First-principles data

compound  case  theory  remark  energy of the parent bulk crystal relative to the bulk monoclinic (P21/c) phase [meV per cation]
a free-standing (001) film of 6 cation layers cut from polar orthorhombic (Pca21) Hf0.5Zr0.5O2  polar axis c, Hf and Zr in alternate planes, with 2 × (F⁻ added on the positive face and O replaced by F on the negative face) per 26 Å² cell, faces named by its polarization as cut  PBEsol on r2SCAN+rVV10 geometries  not checked against measurements  55.8
unsupported 6-cation-layer HfO2 (001) slab cleaved from the tetragonal P42/nmc phase  reference cell for hkl: 3.6 × 3.6 × 5.2 Å, adsorbate loading per face: 1 HF per 25 Å²  LDA on r2SCAN+rVV10 geometries  not checked against measurements  114.6